Simulation summary

binary-encounter-Bethe (BEB) theory on Hartree-Fock orbitals with an ωB97M-V threshold run on gaseous InHCl2, name: dichlorohydridoindium (remark: not checked against measurements) finished: k_ion (Maxwellian electrons, k_BT = 2 eV) = 1.7e-16 m³/s, k_ion (Maxwellian electrons, k_BT = 3 eV) = 1.7e-15 m³/s, k_ion (Maxwellian electrons, k_BT = 5 eV) = 1.3e-14 m³/s, k_ion (Maxwellian electrons, k_BT = 10 eV) = 7.1e-14 m³/s
binary-encounter-Bethe (BEB) theory on Hartree-Fock orbitals with an ωB97M-V threshold run on gaseous GeEt2Cl2, name: dichlorodiethylgermane (remark: not checked against measurements) finished: k_ion (Maxwellian electrons, k_BT = 2 eV) = 3e-16 m³/s, k_ion (Maxwellian electrons, k_BT = 3 eV) = 3e-15 m³/s, k_ion (Maxwellian electrons, k_BT = 5 eV) = 2.3e-14 m³/s, k_ion (Maxwellian electrons, k_BT = 10 eV) = 1.3e-13 m³/s
binary-encounter-Bethe (BEB) theory on Hartree-Fock orbitals with an ωB97M-V threshold run on gaseous GaS, name: gallium monosulfide (remark: not checked against measurements) finished: k_ion (Maxwellian electrons, k_BT = 2 eV) = 5.1e-16 m³/s, k_ion (Maxwellian electrons, k_BT = 3 eV) = 3.4e-15 m³/s, k_ion (Maxwellian electrons, k_BT = 5 eV) = 1.7e-14 m³/s, k_ion (Maxwellian electrons, k_BT = 10 eV) = 7.1e-14 m³/s
binary-encounter-Bethe (BEB) theory on Hartree-Fock orbitals with an ωB97M-V threshold run on gaseous Al(NH2)2, name: diamidoaluminium (remark: not checked against measurements) finished: k_ion (Maxwellian electrons, k_BT = 2 eV) = 6.2e-16 m³/s, k_ion (Maxwellian electrons, k_BT = 3 eV) = 3.4e-15 m³/s, k_ion (Maxwellian electrons, k_BT = 5 eV) = 1.6e-14 m³/s, k_ion (Maxwellian electrons, k_BT = 10 eV) = 6.9e-14 m³/s
binary-encounter-Bethe (BEB) theory on Hartree-Fock orbitals with an ωB97M-V threshold run on gaseous NbOF3, name: trifluorooxoniobium (remark: not checked against measurements; Hartree-Fock's electronic state may differ from DFT's) finished: k_ion (Maxwellian electrons, k_BT = 2 eV) = 2.6e-17 m³/s, k_ion (Maxwellian electrons, k_BT = 3 eV) = 3.7e-16 m³/s, k_ion (Maxwellian electrons, k_BT = 5 eV) = 3.9e-15 m³/s, k_ion (Maxwellian electrons, k_BT = 10 eV) = 3e-14 m³/s
binary-encounter-Bethe (BEB) theory on Hartree-Fock orbitals with an ωB97M-V threshold run on gaseous TiCp(OH)3, name: (cyclopentadienyl)trihydroxotitanium (remark: not checked against measurements; Hartree-Fock's electronic state may differ from DFT's) finished: k_ion (Maxwellian electrons, k_BT = 2 eV) = 4.1e-16 m³/s, k_ion (Maxwellian electrons, k_BT = 3 eV) = 3.1e-15 m³/s, k_ion (Maxwellian electrons, k_BT = 5 eV) = 2.1e-14 m³/s, k_ion (Maxwellian electrons, k_BT = 10 eV) = 1.1e-13 m³/s
binary-encounter-Bethe (BEB) theory on Hartree-Fock orbitals with an ωB97M-V threshold run on gaseous Nb(NtBu)Br2, name: dibromo(tert-butylimido)niobium (remark: not checked against measurements; Hartree-Fock's electronic state may differ from DFT's) finished: k_ion (Maxwellian electrons, k_BT = 2 eV) = 8.1e-16 m³/s, k_ion (Maxwellian electrons, k_BT = 3 eV) = 5.9e-15 m³/s, k_ion (Maxwellian electrons, k_BT = 5 eV) = 3.6e-14 m³/s, k_ion (Maxwellian electrons, k_BT = 10 eV) = 1.8e-13 m³/s
binary-encounter-Bethe (BEB) theory on Hartree-Fock orbitals with an ωB97M-V threshold run on gaseous SiI(NMe2)2, name: bis(dimethylamido)iodosilicon (remark: not checked against measurements) finished: k_ion (Maxwellian electrons, k_BT = 2 eV) = 1.2e-15 m³/s, k_ion (Maxwellian electrons, k_BT = 3 eV) = 7.1e-15 m³/s, k_ion (Maxwellian electrons, k_BT = 5 eV) = 3.8e-14 m³/s, k_ion (Maxwellian electrons, k_BT = 10 eV) = 1.8e-13 m³/s
binary-encounter-Bethe (BEB) theory on Hartree-Fock orbitals with an ωB97M-V threshold run on gaseous Si(iPr)4, name: tetraisopropylsilane (remark: not checked against measurements) finished: k_ion (Maxwellian electrons, k_BT = 2 eV) = 8.6e-16 m³/s, k_ion (Maxwellian electrons, k_BT = 3 eV) = 6.7e-15 m³/s, k_ion (Maxwellian electrons, k_BT = 5 eV) = 4.5e-14 m³/s, k_ion (Maxwellian electrons, k_BT = 10 eV) = 2.4e-13 m³/s
binary-encounter-Bethe (BEB) theory on Hartree-Fock orbitals with an ωB97M-V threshold run on gaseous CH3F, name: fluoromethane (remark: not checked against measurements) finished: k_ion (Maxwellian electrons, k_BT = 2 eV) = 2.5e-17 m³/s, k_ion (Maxwellian electrons, k_BT = 3 eV) = 3.1e-16 m³/s, k_ion (Maxwellian electrons, k_BT = 5 eV) = 2.9e-15 m³/s, k_ion (Maxwellian electrons, k_BT = 10 eV) = 2e-14 m³/s
binary-encounter-Bethe (BEB) theory on Hartree-Fock orbitals with an ωB97M-V threshold run on gaseous NiOCl, name: chlorooxonickel (remark: not checked against measurements; its ionization threshold is unsure; Hartree-Fock's electronic state may differ from DFT's) finished: k_ion (Maxwellian electrons, k_BT = 2 eV) = 1.2e-16 m³/s, k_ion (Maxwellian electrons, k_BT = 3 eV) = 1.1e-15 m³/s, k_ion (Maxwellian electrons, k_BT = 5 eV) = 8.3e-15 m³/s, k_ion (Maxwellian electrons, k_BT = 10 eV) = 4.6e-14 m³/s
binary-encounter-Bethe (BEB) theory on Hartree-Fock orbitals with an ωB97M-V threshold run on gaseous Si(iBu)F2, name: difluoro(isobutyl)silicon (remark: not checked against measurements) finished: k_ion (Maxwellian electrons, k_BT = 2 eV) = 2.7e-16 m³/s, k_ion (Maxwellian electrons, k_BT = 3 eV) = 2.1e-15 m³/s, k_ion (Maxwellian electrons, k_BT = 5 eV) = 1.4e-14 m³/s, k_ion (Maxwellian electrons, k_BT = 10 eV) = 8.4e-14 m³/s
binary-encounter-Bethe (BEB) theory on Hartree-Fock orbitals with an ωB97M-V threshold run on gaseous Rh(Me-amd)(C2H4), name: (N,N'-dimethylacetamidinato)(ethylene)rhodium (remark: not checked against measurements; Hartree-Fock's electronic state may differ from DFT's) finished: k_ion (Maxwellian electrons, k_BT = 2 eV) = 1.3e-15 m³/s, k_ion (Maxwellian electrons, k_BT = 3 eV) = 7.5e-15 m³/s, k_ion (Maxwellian electrons, k_BT = 5 eV) = 3.9e-14 m³/s, k_ion (Maxwellian electrons, k_BT = 10 eV) = 1.8e-13 m³/s
binary-encounter-Bethe (BEB) theory on Hartree-Fock orbitals with an ωB97M-V threshold run on gaseous Rh(CO)4, name: tetracarbonylrhodium (remark: not checked against measurements; Hartree-Fock's electronic state may differ from DFT's) finished: k_ion (Maxwellian electrons, k_BT = 2 eV) = 4.1e-16 m³/s, k_ion (Maxwellian electrons, k_BT = 3 eV) = 2.6e-15 m³/s, k_ion (Maxwellian electrons, k_BT = 5 eV) = 1.5e-14 m³/s, k_ion (Maxwellian electrons, k_BT = 10 eV) = 8.3e-14 m³/s
binary-encounter-Bethe (BEB) theory on Hartree-Fock orbitals with an ωB97M-V threshold run on gaseous Hf(NCO), name: (isocyanato)hafnium (remark: not checked against measurements; its ionization threshold is unsure; Hartree-Fock's electronic state may differ from DFT's) finished: k_ion (Maxwellian electrons, k_BT = 2 eV) = 1.4e-15 m³/s, k_ion (Maxwellian electrons, k_BT = 3 eV) = 6.6e-15 m³/s, k_ion (Maxwellian electrons, k_BT = 5 eV) = 2.6e-14 m³/s, k_ion (Maxwellian electrons, k_BT = 10 eV) = 9.3e-14 m³/s
binary-encounter-Bethe (BEB) theory on Hartree-Fock orbitals with an ωB97M-V threshold run on gaseous AlMe2(SMe), name: (methanethiolato)dimethylaluminium (remark: not checked against measurements) finished: k_ion (Maxwellian electrons, k_BT = 2 eV) = 5.3e-16 m³/s, k_ion (Maxwellian electrons, k_BT = 3 eV) = 3.9e-15 m³/s, k_ion (Maxwellian electrons, k_BT = 5 eV) = 2.4e-14 m³/s, k_ion (Maxwellian electrons, k_BT = 10 eV) = 1.2e-13 m³/s
binary-encounter-Bethe (BEB) theory on Hartree-Fock orbitals with an ωB97M-V threshold run on gaseous RuH2(CO)2, name: dicarbonyldihydridoruthenium (remark: not checked against measurements; Hartree-Fock's electronic state may differ from DFT's) finished: k_ion (Maxwellian electrons, k_BT = 2 eV) = 3.4e-16 m³/s, k_ion (Maxwellian electrons, k_BT = 3 eV) = 2.5e-15 m³/s, k_ion (Maxwellian electrons, k_BT = 5 eV) = 1.5e-14 m³/s, k_ion (Maxwellian electrons, k_BT = 10 eV) = 7.7e-14 m³/s
binary-encounter-Bethe (BEB) theory on Hartree-Fock orbitals with an ωB97M-V threshold run on gaseous AlH(OSiMe3), name: hydrido(trimethylsiloxo)aluminium (remark: not checked against measurements) finished: k_ion (Maxwellian electrons, k_BT = 2 eV) = 6.7e-16 m³/s, k_ion (Maxwellian electrons, k_BT = 3 eV) = 4.2e-15 m³/s, k_ion (Maxwellian electrons, k_BT = 5 eV) = 2.4e-14 m³/s, k_ion (Maxwellian electrons, k_BT = 10 eV) = 1.2e-13 m³/s
binary-encounter-Bethe (BEB) theory on Hartree-Fock orbitals with an ωB97M-V threshold run on gaseous NiCl2(cod), name: dichloro(1,5-cyclooctadiene)nickel (remark: not checked against measurements; Hartree-Fock's electronic state may differ from DFT's) finished: k_ion (Maxwellian electrons, k_BT = 2 eV) = 5.7e-16 m³/s, k_ion (Maxwellian electrons, k_BT = 3 eV) = 4.8e-15 m³/s, k_ion (Maxwellian electrons, k_BT = 5 eV) = 3.3e-14 m³/s, k_ion (Maxwellian electrons, k_BT = 10 eV) = 1.8e-13 m³/s
binary-encounter-Bethe (BEB) theory on Hartree-Fock orbitals with an ωB97M-V threshold run on gaseous CH2Cl, name: chloromethyl radical (remark: not checked against measurements) finished: k_ion (Maxwellian electrons, k_BT = 2 eV) = 1.8e-16 m³/s, k_ion (Maxwellian electrons, k_BT = 3 eV) = 1.3e-15 m³/s, k_ion (Maxwellian electrons, k_BT = 5 eV) = 8e-15 m³/s, k_ion (Maxwellian electrons, k_BT = 10 eV) = 4.1e-14 m³/s
binary-encounter-Bethe (BEB) theory on Hartree-Fock orbitals with an ωB97M-V threshold run on gaseous B(allyl)Me2, name: (allyl)dimethylborane (remark: not checked against measurements) finished: k_ion (Maxwellian electrons, k_BT = 2 eV) = 3.2e-16 m³/s, k_ion (Maxwellian electrons, k_BT = 3 eV) = 2.6e-15 m³/s, k_ion (Maxwellian electrons, k_BT = 5 eV) = 1.8e-14 m³/s, k_ion (Maxwellian electrons, k_BT = 10 eV) = 9.9e-14 m³/s
binary-encounter-Bethe (BEB) theory on Hartree-Fock orbitals with an ωB97M-V threshold run on gaseous C2H5Cl, name: chloroethane (remark: not checked against measurements) finished: k_ion (Maxwellian electrons, k_BT = 2 eV) = 1.6e-16 m³/s, k_ion (Maxwellian electrons, k_BT = 3 eV) = 1.5e-15 m³/s, k_ion (Maxwellian electrons, k_BT = 5 eV) = 1.1e-14 m³/s, k_ion (Maxwellian electrons, k_BT = 10 eV) = 5.9e-14 m³/s
binary-encounter-Bethe (BEB) theory on Hartree-Fock orbitals with an ωB97M-V threshold run on gaseous OH, name: hydroxyl radical (remark: not checked against measurements) finished: k_ion (Maxwellian electrons, k_BT = 2 eV) = 7.7e-18 m³/s, k_ion (Maxwellian electrons, k_BT = 3 eV) = 1.1e-16 m³/s, k_ion (Maxwellian electrons, k_BT = 5 eV) = 1.1e-15 m³/s, k_ion (Maxwellian electrons, k_BT = 10 eV) = 8.4e-15 m³/s
binary-encounter-Bethe (BEB) theory on Hartree-Fock orbitals with an ωB97M-V threshold run on gaseous HfCl4(NCMe), name: (acetonitrile)tetrachlorohafnium (remark: not checked against measurements; Hartree-Fock's electronic state may differ from DFT's) finished: k_ion (Maxwellian electrons, k_BT = 2 eV) = 3.6e-16 m³/s, k_ion (Maxwellian electrons, k_BT = 3 eV) = 3.6e-15 m³/s, k_ion (Maxwellian electrons, k_BT = 5 eV) = 2.7e-14 m³/s, k_ion (Maxwellian electrons, k_BT = 10 eV) = 1.5e-13 m³/s
binary-encounter-Bethe (BEB) theory on Hartree-Fock orbitals with an ωB97M-V threshold run on gaseous Mg(iPr-amd)2, name: bis(N,N'-diisopropylacetamidinato)magnesium (remark: not checked against measurements) finished: k_ion (Maxwellian electrons, k_BT = 2 eV) = 1.5e-15 m³/s, k_ion (Maxwellian electrons, k_BT = 3 eV) = 1e-14 m³/s, k_ion (Maxwellian electrons, k_BT = 5 eV) = 6.3e-14 m³/s, k_ion (Maxwellian electrons, k_BT = 10 eV) = 3.3e-13 m³/s
binary-encounter-Bethe (BEB) theory on Hartree-Fock orbitals with an ωB97M-V threshold run on gaseous SnMe2(CF3), name: dimethyl(trifluoromethyl)tin (remark: not checked against measurements) finished: k_ion (Maxwellian electrons, k_BT = 2 eV) = 3.9e-16 m³/s, k_ion (Maxwellian electrons, k_BT = 3 eV) = 2.6e-15 m³/s, k_ion (Maxwellian electrons, k_BT = 5 eV) = 1.6e-14 m³/s, k_ion (Maxwellian electrons, k_BT = 10 eV) = 8.3e-14 m³/s
binary-encounter-Bethe (BEB) theory on Hartree-Fock orbitals with an ωB97M-V threshold run on gaseous Ni(allyl)2, name: bis(allyl)nickel (remark: not checked against measurements; Hartree-Fock's electronic state may differ from DFT's) finished: k_ion (Maxwellian electrons, k_BT = 2 eV) = 9.9e-16 m³/s, k_ion (Maxwellian electrons, k_BT = 3 eV) = 5.4e-15 m³/s, k_ion (Maxwellian electrons, k_BT = 5 eV) = 2.7e-14 m³/s, k_ion (Maxwellian electrons, k_BT = 10 eV) = 1.2e-13 m³/s
binary-encounter-Bethe (BEB) theory on Hartree-Fock orbitals with an ωB97M-V threshold run on gaseous RuOBr, name: bromooxoruthenium (remark: not checked against measurements; its ionization threshold is unsure; Hartree-Fock's electronic state may differ from DFT's; a ground state's spin is unsure) finished: k_ion (Maxwellian electrons, k_BT = 2 eV) = 2.8e-16 m³/s, k_ion (Maxwellian electrons, k_BT = 3 eV) = 2.3e-15 m³/s, k_ion (Maxwellian electrons, k_BT = 5 eV) = 1.4e-14 m³/s, k_ion (Maxwellian electrons, k_BT = 10 eV) = 7.1e-14 m³/s
binary-encounter-Bethe (BEB) theory on Hartree-Fock orbitals with an ωB97M-V threshold run on gaseous Ir(PF3), name: (trifluorophosphine)iridium (remark: not checked against measurements; Hartree-Fock's electronic state may differ from DFT's) finished: k_ion (Maxwellian electrons, k_BT = 2 eV) = 4.2e-16 m³/s, k_ion (Maxwellian electrons, k_BT = 3 eV) = 2.9e-15 m³/s, k_ion (Maxwellian electrons, k_BT = 5 eV) = 1.6e-14 m³/s, k_ion (Maxwellian electrons, k_BT = 10 eV) = 7.7e-14 m³/s
binary-encounter-Bethe (BEB) theory on Hartree-Fock orbitals with an ωB97M-V threshold run on gaseous ZnMe(SiH3), name: methyl(silyl)zinc (remark: not checked against measurements) finished: k_ion (Maxwellian electrons, k_BT = 2 eV) = 3.6e-16 m³/s, k_ion (Maxwellian electrons, k_BT = 3 eV) = 2.7e-15 m³/s, k_ion (Maxwellian electrons, k_BT = 5 eV) = 1.7e-14 m³/s, k_ion (Maxwellian electrons, k_BT = 10 eV) = 8e-14 m³/s
binary-encounter-Bethe (BEB) theory on Hartree-Fock orbitals with an ωB97M-V threshold run on gaseous CrI, name: chromium monoiodide (remark: not checked against measurements; its ionization threshold is unsure; Hartree-Fock's electronic state may differ from DFT's) finished: k_ion (Maxwellian electrons, k_BT = 2 eV) = 8.5e-16 m³/s, k_ion (Maxwellian electrons, k_BT = 3 eV) = 5.1e-15 m³/s, k_ion (Maxwellian electrons, k_BT = 5 eV) = 2.5e-14 m³/s, k_ion (Maxwellian electrons, k_BT = 10 eV) = 9.6e-14 m³/s
binary-encounter-Bethe (BEB) theory on Hartree-Fock orbitals with an ωB97M-V threshold run on gaseous AlMe2(OH), name: hydroxodimethylaluminium (remark: not checked against measurements) finished: k_ion (Maxwellian electrons, k_BT = 2 eV) = 1.9e-16 m³/s, k_ion (Maxwellian electrons, k_BT = 3 eV) = 1.7e-15 m³/s, k_ion (Maxwellian electrons, k_BT = 5 eV) = 1.2e-14 m³/s, k_ion (Maxwellian electrons, k_BT = 10 eV) = 6.9e-14 m³/s